First-principles data

We ran r2SCAN+rVV10 on rescaled PBEsol geometries on adsorbed atomic I on the (111) surface of Cu (space group Fm-3m) (close-packed B step (triangular riser) of the non-reconstructed (332) vicinal face, 11.7 Å terrace width, I line density 1 per 7.6 Å of step) (remark: this method missed its lab check) and found that its step binding energy (most stable step site vs. most stable terrace site, positive if the step is favored) is 0.21 eV, its change in step formation energy per unit length when I moves from a terrace site to a step site is -27 meV/Å, its log₁₀(θ_step/θ_terrace) for the most favorable step and terrace sites in the dilute Boltzmann limit at 25 °C is 3.5, its log₁₀(θ_step/θ_terrace) for the most favorable step and terrace sites in the dilute Boltzmann limit at 200 °C is 2.2 and its log₁₀(θ_step/θ_terrace) for the most favorable step and terrace sites in the dilute Boltzmann limit at 400 °C is 1.5.
When the solute Al on the (111) surface of Co (space group Fm-3m) (close-packed B step (triangular riser) of the non-reconstructed (332) vicinal face, 11.3 Å terrace width, Al line density 1 per 7.3 Å of step) is calculated with r2SCAN+rVV10 on rescaled PBEsol geometries (remark: this method missed its lab check), the step binding energy (most stable step site vs. most stable terrace site, positive if the step is favored) is 0.17 eV, the change in step formation energy per unit length when Al moves from a terrace site to a step site is -23 meV/Å, the log₁₀(θ_step/θ_terrace) for the most favorable step and terrace sites in the dilute Boltzmann limit at 25 °C is 2.9, the log₁₀(θ_step/θ_terrace) for the most favorable step and terrace sites in the dilute Boltzmann limit at 200 °C is 1.8 and the log₁₀(θ_step/θ_terrace) for the most favorable step and terrace sites in the dilute Boltzmann limit at 400 °C is 1.3.